Computed values

VOF3 (I41/a), temperature: 300 | Boltzmann equation in r2SCAN | lattice thermal conductivity (κxx + κyy + κzz)/3 at 300 K in r2SCAN: 0.88 W/mK | lattice thermal conductivity along the least conductive direction at 300 K (BTE, r2SCAN): 0.51 W/mK | κL anisotropy (max/min) at 300 K from the r²SCAN phonon BTE: 2.12 | ⟨Γ/ω⟩ (phonon BTE, r2SCAN, 300 K): 4.80 % | proportion of κL due to wave-like phonon tunnelling at 300 K (Boltzmann equation, r2SCAN): 46.00 %
orthorhombic Au2PtSbSc3Si2 (Imm2) | r2SCAN with the gap of HSE06, with independent particles | thin-film extinction coefficient (k) at λ = 365 nm: 2.82 | 365 nm refractive index (RI) of the film: 3.27
Tl2PdSe2 (Pbam), temperature: 300 | Boltzmann equation in r2SCAN | mean phonon Γ/ω (r2SCAN, 300 K): 7.5 % | wave-like tunneling fraction of the lattice thermal conductivity at 300 K calculated with r2SCAN: 21 %
orthorhombic H4N4ReV (Pmma) | an optimally tuned hybrid (PBE-based, with a spin-orbit correction) | theoretical energy difference ΔEg between the smallest direct and fundamental band gaps using the optimally tuned (OT) hybrid: 0.17 eV
monoclinic PSe (P21/c), (100) face | r2SCAN+rVV10 | ionization potential (IP): 5.7 eV
cubic copper vanadium telluride (P-43m), temperature: 600, bands: hse06, carriers: holes, doping: 19 | strained cells' levels (r2SCAN, without spin-orbit coupling) | hole deformation potential: 0.9 eV
rhombohedral CLu2Sn (R-3m) | PBEsol | bulk modulus K: 91 GPa
Ni9In6Ga2Sn (P6/mmm) | r²SCAN | theoretical density: 8.31 g/cm3 | signed distance to the hull of all other phases (positive above): 28 meV per atom | cohesive energy per atom: 3.86 eV/atom | DOS at the Fermi level: 0.44 per eV per atom
AcI2 (I4/mmm) | rev-vdW-DF2 | formation energy: -1.4 eV/atom
tetragonal As4FeMn4 (I4/m) | r²SCAN | modulus of rigidity (G): 31 GPa | Young's modulus E: 78 GPa
hexagonal BiInPt4Te2 (P-6m2) | r²SCAN | bulk modulus K: 127 GPa
orthorhombic As2Sn (Pnnm) | r²SCAN | formation energy: 0.0 eV/atom
cubic O4V3 (I4132) | r²SCAN | mean atomic volume: 10 A^3/atom
triclinic Cs5KO7Ti2 (P-1), (101) face | r²SCAN | ionization potential (IP): 3.5 eV
orthorhombic AuNa2P (Cmcm) | r²SCAN | mean atomic volume: 21 A^3/atom
C3GaTi4 MAX phase, (10-12) face | r²SCAN | vacuum work function: 3.5 eV
WC-type niobium(III) nitride | r²SCAN | formation energy: -1.3 eV/atom [measured: NbN (phase not stated): formation enthalpy -235.1 kJ/mol (298 K)]
ScInSnSe4 (R3m), gap: HSE06, wavelength: 365, period: 100, width: 30, height: 150 | Meep, on r2SCAN with the gap of HSE06 | WGP extinction ratio at 365 nm: 42.8 dB | wire-grid transmittance T at λ = 365 nm: 60 %
trigonal HfSSe (P3m1) | HSE06 with spin-orbit coupling where it matters, over all directions | effective mass of electrons: 0.59 m₀
tetragonal N5Sc4Ti (I4/m) | r²SCAN | formation energy: -2.1 eV/atom
monoclinic O12ScY7 (C2/c) | r²SCAN | theoretical density: 4.91 g/cm3 | signed distance to the hull of all other phases (positive above): 14 meV per atom | cohesive energy per atom: 7.21 eV/atom
Ca2ScN2 (P-3m1) | r²SCAN | theoretical density: 2.84 g/cm3 | signed distance to the hull of all other phases (positive above): 85 meV per atom | cohesive energy per atom: 4.88 eV/atom | DOS at the Fermi level: 0.13 per eV per atom
orthorhombic S2SeSrZr (Pnma) | r2SCANh | magnetic moment: 0.0 μB per atom
cubic Ag6Br8Pb (Fm-3m) | r2SCAN+rVV10 | theoretical band gap: 1.4 eV